perovskite ZnGeO$_3$ in Pnma, substitutional Mo on the Ge site (MoGe), 1 of 8 replaced | r2SCAN+D3(BJ)-ATM (remark: doubtful) | calculated maximum gap around the Fermi energy: 1.881 eV
Na$_2$GeS$_3$ in P2$_1$/c | HSE06 hybrid DFT | calculated maximum gap around the Fermi energy: 3.658 eV | calculated highest occupied to lowest unoccupied eigenvalue gap: 3.658 eV
GaSF, substitutional Br on the S site (BrS) in a sheet, 1 of 12 replaced | HSE06 hybrid DFT | calculated maximum gap around the Fermi energy: 4.323 eV | calculated highest occupied to lowest unoccupied eigenvalue gap: 0.000 eV
LiSb$_3$O$_8$ in P2$_1$/c, neutral interstitial O (O$_{\mathrm{i}}$), 48-atom simulation cell | GW (G0W0 from PBEsol) | calculated maximum gap around the Fermi energy: 2.761 eV | calculated highest occupied to lowest unoccupied eigenvalue gap: 2.761 eV